Computed values

Q: What does rev-vdW-DF2 give for Cp adsorbed on Si-terminated MnP-type RhSi(011) (axes b < a < c) precovered with 12.6 Si per nm² (1.58 nm² cell) (remark: this method missed its lab check on clean surfaces; the search may have missed a lower arrangement of the layer)?
A: The formation energy (against CH4(g) and H2(g)) is 5.08 eV and the change in adsorption energy from the clean surface (positive if weaker) is 0.09 eV.

Q: What does hybrid DFT (HSE06) give for a silver substitutional on molybdenum (AgMo) in 2H-MoSe2 [P63/mmc] (remark: a charge may not be stable)?
A: The lowest stable charge is -2 e.

Task: estimate the HSE06-D3(BJ)//r2SCAN+rVV10 result for the reaction S-H* + Si2Cl6 → S-Si(SiCl3)Cl2* + HCl (first ligand exchange; SiCl3 = trichlorosilyl) on Ge(100)-2×1 covered by SH and H (one each per dimer), same-side SH arrangement along the dimer row (1.28 nm² cell) (remark: r2SCAN+rVV10 missed its lab check on barriers).
Answer: activation barrier (from the adsorbed state) 0.86 eV, transition-state energy (relative to the separated reactants) 0.29 eV, reverse barrier (from the adsorbed products) 0.37 eV and overall barrier (largest rise from any state to a later one, desorption included) 0.86 eV

Q: What does RPBE ΔSCF on r2SCAN+rVV10 geometries give for a Si atom (bonded to 3 O and C, and to N of the surface) of intact adsorbed Si(nPr)(OMe)3 on bare TiN (100) substrate (coverage 0.56 per nm²) (remark: not checked against measurements; the hole is probably overscreened in this small cell)?
A: The core-level Si 2p3/2 binding-energy shift (relative to Si bonded to 3 O and C in gaseous Si(nPr)(OMe)3, after adding the adsorbate-free surface's work function) is -1.84 eV.